crystal & system & method & remark & result \\
\hline
a free-standing (201) film of 5 cation layers cut from antipolar orthorhombic (Pbca) HfO2 & indexed on a 10.0 × 5.2 × 5.0 Å cell, bare & r²SCAN+rVV10 & not checked against measurements; it may have no barrier to the lower form; only metastable; the k-mesh can miss a band edge & ionisation energy (face with the higher vacuum level) 6.27 eV; ionisation energy (face with the lower vacuum level) 5.94 eV; electron affinity (face with the higher vacuum level) 2.49 eV; electron affinity (face with the lower vacuum level) 2.16 eV; calculated band gap (counting any surface states) 3.78 eV \\
freestanding ZrO$_2$ membrane with (111) faces and 2 cation layers, derived from the monoclinic P21/c polymorph & surface oxygen replaced by fluorine (2 F per O), 4 O exchanged per side per 49 Å² & r²SCAN+rVV10 & not checked against measurements; the k-mesh can miss a band edge & ionisation energy (mean of both faces) 10.16 eV; electron affinity (mean of both faces) 5.27 eV; calculated band gap (counting any surface states) 4.89 eV \\